First-principles data

amorphous HfO2 with 6.7 OH per nm², reaction O-H* + Hf(OtBu)4 → O-Hf(OtBu)3* + tBuOH (Hf(OtBu)4 = tetrakis(tert-butoxo)hafnium) at a full inhibitor layer of (dimethylamino)trimethylsilane (bound by SiMe3(NMe2) + H* → SiC3H9* + C2H7N; 2.5 per nm²), 1.19 nm² cell, gas at 10 Pa by transition-state theory on optB88-vdW//r2SCAN+rVV10 (remark: not checked against measurements; a surface atom is drawn up, over an unknown barrier; an unconfirmed saddle; crowded by its periodic images; one patch of a glass that a learned potential made; the top may be a constrained point on the way into the layer; with estimated vibrations) → log10(k/s⁻¹) from the adsorbed state at 250 °C -2.2
a-SiO2 with a surface OH coverage of 4.1 per nm², reaction [C4H10O3P]* + Mo(PhEt)2 → [C4H10O3P]Mo(PhEt)* + PhEt (Mo(PhEt)2 = bis(ethylbenzene)molybdenum) at a full inhibitor layer of butylphosphonic acid (bound by BuPO3H2 + OH* → PC4H10O3* + H2O; 3.4 per nm²), less one molecule per cell,, 1.45 nm² supercell, gas pressure 10 Pa by transition-state theory on optB88-vdW//r2SCAN+rVV10 (remark: not checked against measurements; no saddle was found; one patch of a glass that a learned potential made; the products lie above the transition state; the slab has a lower form; with estimated vibrations) → log10 of the reactive uptake coefficient at 250 °C -21.5
bare TiN(100), RuO4 adsorbed on a full inhibitor layer of 1-hexyne (bound by BuCCH → C6H9* + ½ H2; 5.6 per nm²), 1.78 nm² cell by optB88-vdW//r2SCAN+rVV10 (remark: not checked against measurements; it binds more strongly between the inhibitors; its electronic state is in doubt; the adsorbed precursor is ionized, so this holds only at about one per cell) → energy change on adsorption of the intact molecule (negative if bound) -0.85 eV
W (110), bare, reaction [C4H9S]* + TaCl5 → Cl* + [C4H9S]TaCl4 at a full inhibitor layer of butanethiol (bound by BuSH → C4H9S* + ½ H2; 6.1 per nm²), less one molecule per cell,, 1.48 nm² periodic slab model by r2SCAN+rVV10 (remark: not checked against measurements; other bonds change too; the reference layer relaxed to a lower form) → energy of the separated products relative to the separated reactants 1.18 eV